Formula & System & Functional & Remark & Result \\
\hline
GaN & cadmium–iron defect pair ($\mathrm{Cd_{Ga}}$–$\mathrm{Fe_{Ga}}$), charge -1, spin 5/2, about Cs symmetry, nucleus: Ga with 4 N at 1.90 to 1.96 Å, 3.2 Å from the atom with the most spin, mean of 2 alike & HSE06 & the isotropic part lacks core polarization & smallest-magnitude principal value of the ⁶⁹Ga hyperfine tensor 7.23 MHz; middle principal value of A(⁶⁹Ga) by magnitude 7.86 MHz; gallium-69 hyperfine parameter along the principal axis of strongest coupling 11.7 MHz \\
Ge(100)-(2×1), with one H on each dimer atom & gain peak (mostly the antisymmetric deformation of CH3 bonded to C) in the infrared difference spectrum (after less before, reacting groups only, field normal to the surface, 20 cm-1 line width) of the step Ge-H* + Hf(NEtMe)4 → Ge-Hf(NEtMe)3* + HNEtMe, 1.3 nm² cell & r2SCAN+rVV10 & not checked against measurements; the product may have lower forms & per-cell gain in infrared absorption intensity, given as that of one equally tall line 11 km/mol \\